First-principles data

Crystal  Symmetry  System  Method  Remark  Electronic DOS in a window of about ±0.4 eV centered on the Fermi energy [states/eV per atom]
Pd2AuCu9  P4/mmm  Cd substituting for Cu (site 2 of 4), 1 in 36  r2SCAN meta-GGA  -  0.265
orthorhombic TiCu2  Cmcm, No. 63  -  DFT-LDA  -  0.607
D88 Zr5Si3  -  Ga_{Si}, 1 in 12  r2SCAN meta-GGA  -  0.478
trigonal BaCa3Al8  P3m1, No. 156  Ca_{Al} (q = 0) (site 2 of 4), 36-atom cell  DFT (PBEsol)  -  0.509
MgYPd  P-62m  Cd substituting for Mg, 1 in 9  r2SCAN meta-GGA  -  0.707
orthorhombic Mg3Ga  Pmmn, No. 59  V_{Ga} (q = 0), 32-atom cell  r2SCAN meta-GGA  -  0.351
hexagonal Cu6InSn  P-6m2, No. 187  Ni_{Cu} (site 2 of 2), 1 in 18  DFT (PBEsol)  doubtful  0.305
tetragonal Ba2Pt3AgSn4  P-4m2, No. 115  Cd_{Sn} (site 1 of 3), 1 in 16  r²SCAN+SOC  -  0.496